Computed values

Task: estimate the DFT (PBEsol) result for HgPbS3SeSn2 (space group Pm).
Answer: ⟨d⟩ from the Hg site to its 3 NNs 2.686 Å

Q: What does r2SCAN meta-GGA give for Hg2Mn2S3Te (space group Pm)?
A: The ⟨d⟩ from the Hg site to its 3 NNs is 2.591 Å.